We ran r²SCAN+U+rVV10 on NaBiVCl6 (sodium bismuth vanadium chloride) (No. 163) and found that its net moment is 0.33 μB/atom.
We ran r²SCAN on FeRh3Zn2 intermetallic (No. 123) (remark: metallic, and in good metals electrons carry most of the heat) and found that its bulk over shear modulus is 2.20, its longitudinal sound speed is 5.63 km/s, its transverse sound speed is 2.99 km/s, its mean sound speed is 3.34 km/s, its Debye temperature is 420 K and its minimum lattice thermal conductivity is 1.1 W/(m K).
When Ag2ScCl5 (silver scandium chloride) (No. 63) is calculated with r²SCAN+rVV10, the distance to the next valence band is 0.03 eV.
We ran r²SCAN on K3TeO3F3 (No. 146) and found that its electron mass (in the ab plane) is 0.83 m_e and its electron mass (along c) is 0.76 m_e.
When Ni3IrGe4 (nickel iridium germanide) (No. 6) is calculated with r²SCAN, the energy of formation is -0.29 eV/atom.
We ran r²SCAN on LaPtGa2 intermetallic (No. 63) and found that its volume is 20.9 Å³/atom.
When HfRuI6 (P-31m) is calculated with r²SCAN+rVV10, the nearest neighbours (Ru–I) is 2.73 Å and the nearest neighbours (Hf–I) is 2.83 Å.
We ran r²SCAN+rVV10 on La4Ir2Se (lanthanum iridium selenide) (No. 166) and found that its mean interband ε2 from 800 to 2500 nm is 32.